Crystal; Space group; measured; Functional; Remark; Result
orthorhombic NaBF₄; No. 31; -; r²SCAN; -; G-modulus 11.4 GPa
rhombohedral CrCl₃; -; CrCl3 (hexagonal): density 2.87 g/cm³ (298 K); r2SCAN+U; -; "mass per unit volume 2.78 g/cm³; E_hull (compound itself excluded from the hull) -294 meV per atom"
franklinite (ZnFe₂O₄); -; band gap 1.92 eV (spinel); r2SCAN+U; -; calculated E_gap 1.89 eV
orthorhombic CsSnBr₃; -; -; r2SCAN+rVV10; -; net magnetic moment μ 0.00 μ_B/atom
monoclinic YNi₃ZnAl intermetallic; No. 10; -; r²SCAN; -; "mass per unit volume 6.81 g/cm³; E_hull (compound itself excluded from the hull) 17 meV per atom; cohesive energy Ec 4.34 eV/atom; total density of states (TDOS) at EF 0.58 per eV per atom"
cubic barium tantalum tungsten oxide (Ba₂TaWO₆); No. 225; -; r²SCAN; -; "volume magnetization μ0M 0.00 T; magnitude of the spin polarization at the Fermi level 0.0 %"
monoclinic cesium iron chromium selenide (CsFeCr₄Se₈); No. 12; -; r²SCAN; the magnetic order is undecided; "max. atomic moment 3.65 μ_B; volume magnetization μ0M 0.00 T; magnitude of the spin polarization at the Fermi level 0.0 %; magnetic energy difference ΔE = E_other − EFM (lowest-energy other order) -11.5 meV per magnetic atom"
rhombohedral Lu₂NiOs₃ intermetallic; No. 166; -; GGA-PBE; -; E_f -0.38 eV/atom
monoclinic cobalt indium vanadium oxide (CoIn₂VO₆); No. 7; -; r2SCAN+U; -; "max. atomic moment 2.56 μ_B; volume magnetization μ0M 0.43 T; magnetic energy difference ΔE = E_other − EFM (lowest-energy other order) 2 meV per magnetic atom"
triclinic ordered Se₃Br₁.₅Cl₀.₅; No. 1; -; r2SCAN+D4; -; atomic volume 29.3 Å³/atom
rhombohedral zinc beryllium nitride (ZnBe₂N₂); No. 160; -; an optimally tuned hybrid with spin-orbit coupling; -; calculated E_gap 3.84 eV
GdAs; Fm-3m; -; r2SCAN+rVV10; the magnetic order is undecided; "max. atomic moment 7.03 μ_B; volume magnetization μ0M 0.00 T; magnitude of the spin polarization at the Fermi level 0.0 %; magnetic energy difference ΔE = E_other − EFM (lowest-energy other order) -3.9 meV per magnetic atom"